First-principles data

Task: estimate the HISS result for P_In defect near the interface between Al2O3 and In-terminated InP(001) (site 3.0 Å inside InP from interface 1, where the upper (001) face of InP, terminated by cations, meets Al2O3, with 4 P nearest neighbours) (remark: one site in one model; a metastable level in HSE06; includes a wider rearrangement of the stack; the same calculation in HSE06 missed its lab check).
Answer: +2/+1 CTL relative to the InP VBM 1.14 eV